Compound  Symmetry  Method  Wavelength (dip in reflectance) [nm]  Reflectance (dip in reflectance) [%]
V4ZnC2S  P-6m2  DFT (r2SCAN)  610  51
YSiB  P-6m2  DFT (r2SCAN)  610  52
HfNi2Pd  P4/mmm  DFT (r2SCAN)  440  59
Tm4Ir7Ge6  Im-3m  DFT (r2SCAN)  400  47
Ni2InSn  Pmm2  DFT (r2SCAN)  430  37
ScHfPd4  C2/m  DFT (r2SCAN)  480  35
Sr2CaRh4Sn3  P-4m2  DFT (r2SCAN)  410  42
CaZn5Ga7  Imm2  DFT (r2SCAN)  540  81
YCoC2  Amm2  DFT (r2SCAN)  570  33
Li2Tl  Cmcm  DFT (r2SCAN)  480  47
Ca2PdCu2  Immm  DFT (r2SCAN)  520  44
NiZn3  Pm-3m  DFT (r2SCAN)  670  41